DFT results

MgAgP (F-43m) was studied in TASK, where its hole mass (harmonic mean over directions) equals 0.240 m_e.
Within DFT (PBEsol), Sr4MgZnSb4 (Cm) is found to have a hole mass (harmonic mean over directions) of 0.286 m_e, a shear modulus (Hill average) of 19.80 GPa, a Young's modulus (Hill average) of 49.89 GPa, a highest zone-centre vibration of the computed cell of 265.2 cm⁻¹, an energy of mixing from Sr2MgSb2 and Sr2ZnSb2 in the Cmc21 structure of 3.750 meV/atom and a Poisson's ratio (Hill average) of 0.260.